formula, symmetry, theory, remark, result
Zr2SiGeO8, I-4, rigid-ion Morse (force field), -, max. Γ phonon freq. (computed cell) 910.2 cm⁻¹; ΔE_mix vs. I41/a ZrGeO4 and I41/a ZrSiO4 4.209 meV per atom
BeZnS2, P-4m2, DFT (PBE), -, max. Γ phonon freq. (computed cell) 549.8 cm⁻¹; ΔE_mix vs. F-43m BeS and F-43m ZnS 35.86 meV per atom
NaLiTaNbS6, R3, PET-OMat-S (machine-learned potential), -, max. Γ phonon freq. (computed cell) 445.2 cm⁻¹
rubidium hexafluorohafnate(IV), P-3m1, DFT (PBE), -, max. Γ phonon freq. (computed cell) 570.0 cm⁻¹
Tl2Ga2Se2TeS, Fmm2, DFT (PBEsol), -, max. Γ phonon freq. (computed cell) 322.1 cm⁻¹
ordered Si0.5Sn0.25Ge0.25, P-4m2, r2SCAN meta-GGA, -, max. Γ phonon freq. (computed cell) 386.9 cm⁻¹; ΔE_mix vs. F-43m SiGe and F-43m SiSn 40.28 meV per atom
zinc-blende GeC, F-43m, MACE-MPA-0 (machine-learned potential), -, max. Γ phonon freq. (computed cell) 666.4 cm⁻¹; enthalpy of mixing ΔH_mix with respect to pure Fd-3m carbon and Fd-3m germanium 361.8 meV per atom
BaSrMn2O6, P-6m2, MACE-MPA-0+D3(BJ) (machine-learned potential), not the ground state, max. Γ phonon freq. (computed cell) 661.7 cm⁻¹
YAl4N5, Immm, SevenNet-l3i5+D3(BJ) (machine-learned potential), -, max. Γ phonon freq. (computed cell) 839.0 cm⁻¹
ordered SnSe0.5S0.5, P4/mmm, DFT-LDA, -, max. Γ phonon freq. (computed cell) 110.1 cm⁻¹
ordered Al0.25Ga0.75N, P-43m, DFT (PBEsol), -, max. Γ phonon freq. (computed cell) 692.7 cm⁻¹; ΔE_mix vs. F-43m GaN and F-43m AlN 1.432 meV per atom
ZrTi3S5O3, Amm2, MACE-MPA-0+D3(BJ) (machine-learned potential), -, max. Γ phonon freq. (computed cell) 639.5 cm⁻¹